{"formula": "melt-quenched amorphous InGaZnO4 (quench rate 270 K/ps)", "case": "Zn atom (bonded to 4 O; 3.36 Å from the defect) at interstitial H (charge -1; as a hydroxyl; nearest metals Zn at 2.5 Å, In at 2.7 Å, Ga at 2.9 Å, In at 3.0 Å and In at 3.0 Å)", "xc": "DFT (r2SCAN)", "remark": "such values missed their lab check; a learned potential made the glass; it may ionize in a larger cell; metals trap two of the electrons, and in HSE06 such forms are almost never as stable as charge +1", "⁶⁷Zn quadrupole coupling constant (C_Q) [MHz]": 17.7, "electric-field-gradient (EFG) asymmetry η": 0.33}